{"compound": "AgBa8Pt3", "space_group": "R-3m", "method": "rev-vdW-DF2", "formation energy [eV/atom]": -0.55}
{"compound": "AsInSe", "space_group": "C2/m", "method": "r2SCAN+rVV10", "formation energy [eV/atom]": -0.35}
{"compound": "InGa2N3", "space_group": "Cmc21", "method": "r2SCAN+rVV10", "formation energy [eV/atom]": -0.52}
{"compound": "O7Rb2Sn3", "space_group": "Pnma", "method": "HSE06", "formation energy [eV/atom]": -1.66}
{"compound": "BaP3", "space_group": "C2/m", "method": "r2SCAN", "formation energy [eV/atom]": -0.80}
{"compound": "HgIn2Te2", "space_group": "R-3m", "method": "r2SCAN+rVV10", "formation energy [eV/atom]": -0.25}
{"compound": "Na2PPd", "space_group": "Cmcm", "method": "PBEsol", "formation energy [eV/atom]": -0.40}
{"compound": "Cd3Mg2Se5", "space_group": "I-4m2", "method": "r2SCAN", "formation energy [eV/atom]": -1.04}